| crystal | symmetry | case | functional | result |
|---|---|---|---|---|
| barium platinum arsenide BaPt₂As₂ | P4/nmm, no. 129 | - | r²SCAN | atomic volume 21.1 Å3/atom |
| strontium calcium zirconium oxide SrCaZr₂O₆ | P2₁/m, no. 11 | - | r²SCAN | formation energy from the elements -3.58 eV atom⁻¹ |
| sodium scandium tetrafluoride | P1, no. 1 | - | r²SCAN | theoretical Eg (direct) 6.72 eV |
| calcium imide | Pnma, no. 62 | - | GGA-PBE | formation energy from the elements -0.77 eV atom⁻¹ |
| KSr2GdTe4 | I4/mmm | - | r2SCAN+rVV10 | atomic volume 35.8 Å3/atom |
| Mn2TiVO6 | P1 | - | r2SCAN+U | D_calc 4.70 g cm⁻³; decomposition energy (negative if stable) 13 meV atom⁻¹ |
| rubidium sodium oxide RbNa₃O₂ | P2₁/m, no. 11 | - | r²SCAN | net spin moment 0.00 μ_B/atom |
| Mo2ReO6 | P42/mnm | - | r²SCAN | net spin moment 0.00 μ_B/atom |
| LuTaOTe₂ | R-3m, no. 166 | - | r2SCAN+rVV10 | net spin moment 0.00 μ_B/atom |
| AgBr9 | C2 | - | r2SCAN+rVV10 | net spin moment 0.00 μ_B/atom |
| Sc3Ru2Cu3Zn4 | P4/mmm | no spin | r²SCAN | formation energy from the elements -0.32 eV atom⁻¹ |
| Ti3F11 | C2 | - | r2SCAN+U | site magnetic moment (max.) 0.70 μ_B; magnetisation μ0M 0.05 T; min(E_non-FM) − EFM 0.0 meV per magnetic atom |